Calculated properties

At the r²SCAN ΔSCF level, F on O's site next to F on O's site in monoclinic HfO2 (P21/c) (charge 0, on the O site with 3 Hf at 2.04 to 2.14 Å, atom: Hf with 5 O at 2.04 to 2.36 Å and 2 F at 2.20 to 2.58 Å, 1.9 Å from the defect) (remark: such values missed their lab check, which had only other elements; the frozen core may make Hf's shifts 10 to 20% too large) shows a change in hafnium 4f binding energy from its perfect-crystal value of -0.29 eV, a Hf 4f BE shift due to initial-state effects, relative to the perfect lattice of 0.24 eV and a final-state term of the Hf 4f CLS (referenced to the defect-free bulk) of -0.53 eV.